Computed values

Task: estimate the r2SCAN-L result for a neutral C interstitial in Ta3Nb2TiC6 (space group P1) (24-atom cell, from the pure elements) (remark: doubtful: it includes the strain energy of another functional's geometry).
Answer: formation enthalpy 5.3 eV

Q: What does r2SCAN+rVV10 give for a neutral zinc interstitial ($\mathrm{Zn_{i}}$) in Zn$_{5}$NiPd (space group No. 123) (28-atom cell, from the pure elements)?
A: The formation enthalpy is -0.6 eV.

Q: What does r²SCAN give for a neutral Sc vacancy (site 1 of 2) in ScAgTe2 (space group P2/m) (32-atom cell, from the pure elements)?
A: The formation enthalpy is 4.6 eV.

Task: estimate the r2SCAN+D3(BJ) result for a neutral silver vacancy defect ($\mathrm{v_{Ag}}$) (next to 12 Ag) in AlAg$_{7}$ (space group No. 12) (32-atom cell, Ag-rich).
Answer: formation enthalpy 1.0 eV

Task: estimate the r²SCAN result for a neutral barium antisite on the strontium site ($\mathrm{Ba_{Sr}}$) in AlPdSrBa (space group No. 160) (28-atom cell, from the pure elements).
Answer: formation enthalpy 0.1 eV

Q: What does AM05 give for a neutral H interstitial in ScPt12Sn3 (space group P4/mmm) (32-atom cell, from the pure elements) (remark: doubtful: it includes the strain energy of another functional's geometry)?
A: The formation enthalpy is 0.3 eV.

Task: estimate the vdW-DF-cx result for a neutral barium interstitial ($\mathrm{Ba_{i}}$) in SrBa$_{2}$Br$_{6}$ (space group No. 157) (27-atom cell, from the pure elements) (remark: doubtful).
Answer: formation enthalpy 2.4 eV

Task: estimate the PET-MAD-S 1.6 (machine-learned potential) result for a neutral niobium vacancy defect ($\mathrm{v_{Nb}}$) in NbTa$_{2}$HfC$_{4}$ (space group No. 25) (32-atom cell, from the pure elements).
Answer: formation enthalpy 5.1 eV

Task: estimate the SG4 result for a neutral gallium vacancy defect ($\mathrm{v_{Ga}}$) (site 4 of 5) in Ga$_{5}$InP$_{2}$As$_{4}$ (space group No. 25) (24-atom cell, from the pure elements) (remark: doubtful: it includes the strain energy of another functional's geometry).
Answer: formation enthalpy 3.1 eV

Q: What does r²SCAN give for a neutral palladium vacancy defect ($\mathrm{v_{Pd}}$) (site 2 of 5) in Pd$_{12}$TaY$_{3}$ (space group No. 123) (32-atom cell, from the pure elements)?
A: The formation enthalpy is 2.1 eV.

Task: estimate the r²SCAN result for a neutral fluorine vacancy defect ($\mathrm{v_{F}}$) in elpasolite BiNaCs$_{2}$F$_{6}$ (space group No. 225) (30-atom cell, from the pure elements).
Answer: formation enthalpy 5.3 eV

Q: What does SG4 give for a neutral Hf vacancy (next to 12 Al and 4 Hf) in Hf3NbAl8 (space group R3m) (48-atom cell, from the pure elements) (remark: doubtful: it includes the strain energy of another functional's geometry)?
A: The formation enthalpy is 3.2 eV.

Q: What does HSE06 give for a neutral Rh vacancy in FeRh2S4 (space group I41/amd) (28-atom cell, from the pure elements) (remark: doubtful: it includes the strain energy of another functional's geometry)?
A: The formation enthalpy is 1.7 eV.

Task: estimate the WC result for a neutral Li interstitial in In8P5Sb3 (space group Cm) (32-atom cell, from the pure elements) (remark: doubtful: it includes the strain energy of another functional's geometry).
Answer: formation enthalpy -0.3 eV

Q: What does rSCAN give for neutral copper at an interstitial site ($\mathrm{Cu_{i}}$) in ordered In$_{0.125}$Ga$_{0.75}$Al$_{0.125}$N (space group No. 216) (32-atom cell, from the pure elements) (remark: doubtful: it includes the strain energy of another functional's geometry)?
A: The formation enthalpy is 5.2 eV.

Task: estimate the r²SCAN result for a neutral boron vacancy defect ($\mathrm{Va_{B}}$) in WV$_{2}$B$_{6}$ (space group No. 191) (27-atom cell, from the pure elements).
Answer: formation enthalpy -0.2 eV

Q: What does PET-OMat-S (machine-learned potential) give for a neutral niobium vacancy defect ($\mathrm{v_{Nb}}$) in PtNbGe (space group No. 187) (36-atom cell, from the pure elements)?
A: The formation enthalpy is 0.5 eV.

Task: estimate the LDA result for a neutral Co vacancy in CoMoP2 (space group P63/mmc) (32-atom cell, from the pure elements) (remark: doubtful: it includes the strain energy of another functional's geometry).
Answer: formation enthalpy 1.6 eV

Q: What does PBEsol give for a neutral He interstitial in K6O2ClBr (space group Cmmm) (30-atom cell, from the pure elements)?
A: The formation enthalpy is 0.2 eV.

Task: estimate the r2SCAN+SOC result for a neutral Ga vacancy (10-fold site) in V5Ga3 (space group Fmmm) (32-atom cell, V-rich) (remark: doubtful: it includes the strain energy of another functional's geometry).
Answer: formation enthalpy 3.1 eV

Task: estimate the PBEsol result for a neutral iron vacancy defect ($\mathrm{v_{Fe}}$) (site 2 of 3) in Fe$_{2}$Ge$_{3}$ (space group No. 116) (40-atom cell, Ge-rich).
Answer: formation enthalpy 1.2 eV

Task: estimate the optPBE-vdW result for a neutral In-on-Sc antisite in Sc2InAl3N6 (space group P-3m1) (48-atom cell, from the pure elements) (remark: doubtful: it includes the strain energy of another functional's geometry).
Answer: formation enthalpy 5.2 eV

Task: estimate the r2SCAN+D4 result for a neutral O interstitial in GaAl4As2Sb3 (space group P1) (40-atom cell, from the pure elements) (remark: doubtful: it includes the strain energy of another functional's geometry).
Answer: formation enthalpy -1.7 eV

Task: estimate the HSE06 result for a neutral zirconium vacancy defect ($\mathrm{v_{Zr}}$) (site 1 of 4) in NbZr$_{4}$CN$_{4}$ (space group No. 8) (30-atom cell, from the pure elements) (remark: doubtful: it includes the strain energy of another functional's geometry).
Answer: formation enthalpy 3.2 eV

Q: What does r²SCAN give for a neutral iron vacancy defect ($\mathrm{v_{Fe}}$) (4-fold site) in inverse spinel nickel ferrite (space group No. 74) (28-atom cell, from the pure elements)?
A: The formation enthalpy is 4.9 eV.

Task: estimate the SevenNet-l3i5 (machine-learned potential) result for a neutral zinc antisite on the bismuth site ($\mathrm{Zn_{Bi}}$) (4-fold site) in ordered CaMg$_{0.5}$Zn$_{0.5}$Bi$_{2}$ (space group No. 119) (32-atom cell, from the pure elements).
Answer: formation enthalpy 0.6 eV

Task: estimate the PET-OMat-S (machine-learned potential) result for a neutral germanium vacancy defect ($\mathrm{v_{Ge}}$) in Ag$_{4}$Sc$_{3}$Ge$_{2}$ (space group No. 157) (27-atom cell, from the pure elements).
Answer: formation enthalpy 2.0 eV

Q: What does SG4 give for a neutral Y interstitial in Y2TeSe (space group P63/mmc) (32-atom cell, from the pure elements) (remark: doubtful: it includes the strain energy of another functional's geometry)?
A: The formation enthalpy is 3.4 eV.

Q: What does PBEsol give for a neutral cadmium vacancy defect ($\mathrm{v_{Cd}}$) (next to 2 S and 2 Se) in ordered Cd$_{0.6}$Zn$_{0.4}$S$_{0.6}$Se$_{0.4}$ (space group No. 44) (30-atom cell, from the pure elements)?
A: The formation enthalpy is 3.0 eV.

Task: estimate the LDA result for a neutral In vacancy (site 2 of 2) in Au2In2BiSb (space group P-4m2) (24-atom cell, from the pure elements).
Answer: formation enthalpy 1.4 eV

Task: estimate the PBEsol result for a neutral copper antisite on the iridium site ($\mathrm{Cu_{Ir}}$) in Cu$_{4}$IrHf (space group No. 216) (24-atom cell, from the pure elements).
Answer: formation enthalpy 0.6 eV

Q: What does PBEsol give for a neutral cadmium antisite on the zinc site ($\mathrm{Cd_{Zn}}$) (site 3 of 3) in ordered Mg$_{0.2}$Cd$_{0.2}$Zn$_{0.6}$O (space group No. 8) (30-atom cell, from the pure elements)?
A: The formation enthalpy is 1.1 eV.